Ag2F4MoO2 (space group C2/m, No. 12) by r2SCAN + spin-orbit coupling → valence spin splitting 0.00 meV, valence spin splitting coefficient α 0.00 eV Å, conduction spin splitting 0.00 meV, conduction spin splitting coefficient α 0.00 eV Å
BaNb4O11 (space group P6322, No. 182) by r2SCAN + spin-orbit coupling → valence spin splitting 0.00 meV, valence spin splitting coefficient α 0.06 eV Å, conduction spin splitting 61 meV
Rb2SrPuO6 (space group Fm-3m) by r2SCAN + spin-orbit coupling → valence spin splitting 0.00 meV, valence spin splitting coefficient α 0.00 eV Å, conduction spin splitting 0.00 meV, conduction spin splitting coefficient α 0.00 eV Å
Rb2Ac2ZrS6 (space group C2/m) by r2SCAN + spin-orbit coupling → valence spin splitting 0.00 meV, valence spin splitting coefficient α 0.00 eV Å, conduction spin splitting 0.00 meV, conduction spin splitting coefficient α 0.00 eV Å
LiTl2PSe4 (space group I-4) by r2SCAN + spin-orbit coupling → valence spin splitting 0.00 meV, conduction spin splitting 110 meV
Li2PbS4Th (space group P2/m, No. 10) by r2SCAN + spin-orbit coupling → valence spin splitting 0.00 meV, valence spin splitting coefficient α 0.00 eV Å, conduction spin splitting 0.00 meV, conduction spin splitting coefficient α 0.00 eV Å
BaMgO5Y2 (space group Immm, No. 71) by r2SCAN + spin-orbit coupling → valence spin splitting 0.00 meV, valence spin splitting coefficient α 0.00 eV Å, conduction spin splitting 0.00 meV, conduction spin splitting coefficient α 0.00 eV Å
SrAg2MgCl6 (space group R3) by r2SCAN + spin-orbit coupling → valence spin splitting 0.00 meV, valence spin splitting coefficient α 0.06 eV Å, conduction spin splitting 0.00 meV